formula & space group & method & DOS within ~0.2 eV of E$_{F}$ [states/eV per atom] & mean carrier speed at the Fermi energy [10⁵ m/s] & isotropic shear modulus μ (Hill approximation) [GPa] & Hill-averaged Young's modulus [GPa] & VRH Poisson's ratio & aggregate compressional wave velocity V$_{P}$ [km/s] \\
\hline
NbCr$_{3}$ & Immm & HSE06 & 0.467 & 6.068 & 95.27 & 253.3 & 0.329 & 6.826 \\